{"formula": "As2 Ga2 O7 Sr1", "sg": "R32", "xc": "r2SCAN", "elastic shear modulus [GPa]": 22, "E-modulus [GPa]": 59}
{"formula": "Fe1 Ni3 Se4", "sg": "P-43m", "xc": "r2SCAN", "elastic shear modulus [GPa]": 20, "E-modulus [GPa]": 52}